Calculated properties

| Crystal | Symmetry | System | Method | Remark | Energy of formation [eV] |
|---|---|---|---|---|---|
| W₂Mo₂SSe₇ | P3m1, no. 156 | neutral antisite S on the W sublattice (site 2 of 2), 36-atom supercell, referenced to the pure elements | LDA | doubtful: it includes the strain energy of another functional's geometry | 4.09 |